Simulation summary

Al₆CoCu₃ in P3m1, trigonal (under uniaxial strain of -1.5% in the [1-100] direction, other dimensions fixed) was studied in EAM (force field), where its energy relative to the unstrained structure equals 1.357 meV/atom and its uniaxial normal stress (compression negative) equals -1.912 GPa. Au₂CoGaSc₄ in R-3m, rhombohedral was studied in AM05, where its density of states N(E) averaged over approximately E_F ± 0.2 eV equals 0.696 states/eV per atom. Within DFT (PBEsol), Co₄Mo₃Sn₂ in P-3m1, trigonal (sheared by +1.12% between the [1-100] and [0001] axes) is found to have a magnetic moment of 0.64 μB per atom. AuSn4InSb4 in P2 (-1.5% uniaxial strain along [001]) was studied in DFT (PBEsol), where its average volume per atom equals 26.3 A^3/atom. Ag2ReF6 in P-3m1 was studied in OFR2 (remark: doubtful: it includes the strain energy of another functional's geometry), where its formation energy equals -1.51 eV per atom. Within r2SCAN meta-GGA, CoCuS₂Y₄ in Amm2, orthorhombic ((001)-plane biaxial strain: +3%, cell clamped out of plane) is found to have an average nearest-neighbor distance ⟨d_NN⟩ of 2.702 angstrom, a minimum first-shell coordination distance d_min of Cu of 2.486 angstrom and a distance from Cu to its farthest first-shell neighbor of 2.486 angstrom. Within SevenNet-0 (machine-learned potential), MgNOSc in Pbcm, orthorhombic is found to have a formation energy of -2.22 eV per atom. As₂Be₄CsP in C2/m, monoclinic was studied in HSE06 hybrid DFT, where its computed E_g (direct) equals 1.431 eV. Si13C in Imm2 was studied in r2SCAN meta-GGA, where its formation energy equals 0.09 eV per atom. Within PET-MAD-S 1.6 (machine-learned potential), InAlBAs3 in Pm (Pm order with 56% unlike pairs) is found to have a configurational energy relative to the ordered P3m1 structure containing 33% unlike pairs of -46.56 meV/atom. Within HSE06 hybrid DFT, AlNSeZn in R3m, rhombohedral is found to have an effective mass of electrons of 0.14 m0. CSe₂ in Pa-3, cubic was studied in r²SCAN+rVV10, where its total energy with respect to the Pbcn structure equals -6.01 meV/atom.